Simulation summary

Formula  System  Functional  Remark  Polarization switching barrier [meV per formula unit]  Reaction energy of polarization switching, E_final − E_initial, without dopant rearrangement [meV per formula unit]  c-axis spontaneous polarization, half the polarization change on switching [μC/cm²]
polar o-Hf0.5Zr0.5O2 with 12.5% of the cations replaced by Ti  (111) layer under equibiaxial strain of +2%, one Hf14Zr14Ti4O64 special quasi-random cell, domain-wall-free switching with interchange of spacer and polar sublayers  r2SCAN meta-GGA  not checked against measurements  12.8  -2.8  31.7
wurtzite GaN with In on 8.33% of the cation sites  (0001) film at -1% biaxial strain, one quasi-random Ga44In4N48 cell, uniform polarization reversal through the layered hexagonal structure  DFT-LDA  not checked against measurements  622.3  0.0  138.1
polar orthorhombic (Pca21) Hf0.5Zr0.5O2 with Be on 3.12% of the cation sites and compensating vacancies on 1.56% of the O sites  (001) film at -2% biaxial strain, one quasi-random Zr16Hf15BeO63 cell, uniform polarization reversal with oxygen crossing the cation planes, through Pbcm  r2SCAN meta-GGA  not checked against measurements  132.7  7.0  65.9
polar Pca2₁ phase of HfO2 with 3.12 cat.% Sr and 6.25 cat.% Nb  zero stress, one Hf29Nb2SrO64 SQS supercell, coherent switching path through the t-phase  r2SCAN+rVV10  not checked against measurements  66.8  -6.1  54.1